Computed values

1. interstitial La in amorphous SiOCN containing 11% H, charge state +3, averaged over the lowest-energy site in each cell: r2SCAN meta-GGA (remark: this method missed its lab check; the glass is a bond-switching model) nearest-neighbour distance from La 2.53 Å
2. amorphous Ga₂O₃ (a-Ga₂O₃), O atom (bonded to 3 Ga; 3.46 Å from the defect) at an O vacancy (charge 0; the missing O was bonded to 4 Ga; nearest metals Ga at 1.5 Å, Ga at 1.8 Å, Ga at 2.3 Å, Ga at 2.3 Å and Ga at 3.4 Å): r2SCAN meta-GGA (remark: such values missed their lab check; a learned potential made the glass) ¹⁷O quadrupole coupling C_Q (eQV_zz/h) 5.41 MHz, quadrupole asymmetry parameter η 0.56